Simulation summary

| formula | symmetry | case | method | result | measured |
|---|---|---|---|---|---|
| Be2TeSe | #122 | - | r²SCAN+rVV10 | computed bandgap energy 2.55 eV | - |
| AuGa2 | #225 | - | the RPA on a second structure type (on r²SCAN's orbitals) | relative energy ΔE of the rutile-type structure (RPA) 190 meV/atom; abs(ΔE_RPA) relative to the rutile phase 190 meV/atom | - |
| MnRuAs | P-62m | - | DFT-r2SCAN | incompressibility 172 GPa | - |
| SbSBr | #62 | - | r²SCAN+rVV10 | G-modulus 13 GPa; tensile modulus 33 GPa | - |
| OsSi2 | #64 | - | DFT-HSE06 | computed smallest direct band-gap energy E_g,dir 1.56 eV; computed fundamental gap including spin–orbit effects 1.40 eV | band gap = 1.4 eV (approximate, from intrinsic conduction, high-temperature resistivity) |
| Ti2Mn4Al3 | P-3m1 | (10-13) surface | DFT-r2SCAN | γ_surf 1.74 J/m^2 | - |
| Li2MgH4 | #55 | - | DFT-r2SCAN | average volume per atom 9.4 Å3/atom | - |
| beta1-Ni3Si | - | - | DFT-r2SCAN | net magnetic moment μ 0.00 Bohr magnetons per atom | - |